Computed values

- thermal ALD of CoSi2 on Si-terminated CoSi2(111) from Co2(CO)8, then SiH2Cl2, doses: 10 Pa for 2 s then 100 Pa for 10 s, with 5 s purges: a mean-field microkinetic model on rev-vdW-DF2 (worse than guessing on published processes) (remark: this model missed its lab check; growth from the precursor alone may be false; the model has no sink for the precursor's carbon, so any that stays limits growth; saturation is unsure, as dense layers rebuild the surface; no growth of CoSi2; that may be false, as this functional puts deposition too far uphill) net Co deposition per ALD cycle at 200 °C 0.0079 atoms/nm², net Si deposition per ALD cycle at 200 °C 0.016 atoms/nm²
- thermal ALD of Co on Co(0001) from Co(EtCp)2, then HCOOH, doses: 10 Pa for 2 s then 100 Pa for 10 s, with 5 s purges: a mean-field microkinetic model on r²SCAN+rVV10//rev-vdW-DF2 (worse than guessing on published processes) (remark: this model missed its lab check; the model has no sink for the precursor's carbon, so any that stays limits growth; saturation is unsure, as dense layers rebuild the surface; no growth of Co, with solid C favoured; that may be false, as this functional puts deposition too far uphill) net Co deposition per ALD cycle at 100 °C 0.015 atoms/nm², net Co deposition per ALD cycle at 200 °C 0.024 atoms/nm²